r2SCAN gives Ge substituting for Al in orthorhombic Ag5Al (Pmmn) (1 in 4) a mean distance from the doped site to its 12 nearest neighbours of 2.899 Å and a change in volume per atom of 0.670 %.
r2SCAN gives a neutral Ge antisite on the Al site (next to 6 Al and 8 Co) in orthorhombic Al3Co4Ge (Pmmm) (32-atom cell) a mean outward shift of the defect site's first shell of neighbours of -0.001 Å and a largest shift of a host atom of 0.041 Å.
HSE06 gives the (100) surface of SrZnGa (Imm2) (9.2 Å film) a density of states within about 0.2 eV of the Fermi level of 0.382 states/eV per atom.
LAK predicts that Cl substituting for S in CrS2 (Pa-3) (12.5% Cl) has a density of states within about 0.4 eV of the Fermi level of 0.139 states/eV per atom, a spin polarisation near the Fermi level of 73.05 %, a net spin moment of the cell of 9.018 μB and a largest spin moment on one atom of 2.946 μB.
rVV10 predicts that a neutral missing Se atom (site 4 of 4) in trigonal Pt2S2Se4Sn (P3m1) (36-atom cell, from the pure elements) has a formation energy of 1.7 eV.
r2SCAN gives a neutral missing S atom (site 8 of 8) in a sheet of ordered Hf0.25Zr0.5Ti0.25S2 (36-atom cell) (remark: doubtful) an ionization potential of 5.2 eV.
PBEsol predicts that a neutral missing Al atom in cubic Al2CuIr (Fm-3m) (32-atom cell, from the pure elements) (remark: doubtful) has a formation energy of 1.8 eV.
optB88-vdW gives TiSi2O6 (Cc) a calculated band gap of 4.4 eV.
HSE06 predicts that tetragonal C5HfY4 (I4/m) (remark: doubtful: it includes the strain energy of another functional's geometry) has a formation energy of -0.2 eV per atom.
HSE06 predicts that the (010) surface of orthorhombic AuInLa3Mg2Pt2 (Amm2) (19.7 Å film) has a density of states within about 0.2 eV of the Fermi level of 0.601 states/eV per atom.
rev-vdW-DF2 predicts that tetragonal GeHfV (P4/nmm) (remark: doubtful: it includes the strain energy of another functional's geometry) has a formation energy of -0.6 eV per atom.
PET-OMat-S (machine-learned potential) gives tetragonal GaMg4Zn (P4/mmm) a bulk modulus of 41 GPa.
LDA gives a neutral Si vacancy in CaZnSi (P63/mmc) (24-atom cell, from the pure elements) a formation energy of 2.2 eV.
HSE06 predicts that Li substituting for Au in orthorhombic Au2Ba5Ga (Fmmm) (1 in 8) has a density of states within about 0.4 eV of the Fermi level of 0.831 states/eV per atom.
HSE06 gives monoclinic ordered Mg0.5Zn0.5SiO3 (C2/c) a calculated smallest direct gap of 6.192 eV.
PBEsol predicts that monoclinic Pb6S5Te (P2/m) has a volume of 27 Å³ per atom.